1. cubic gallium monoarsenide, ε_biax = +1% in the (110) plane: GFN1-xTB (tight binding) minimum optical phonon frequency ω_min at the Γ point (imaginary modes negative) 204.5 cm^-1
2. CdCs2Se2O6 (space group R-3m, #166): DFT-PBEsol minimum optical phonon frequency ω_min at the Γ point (imaginary modes negative) 62.85 cm^-1, average high-frequency dielectric constant 3.442, mean long-wavelength refractive index 1.855, refractive index difference ne − no -0.161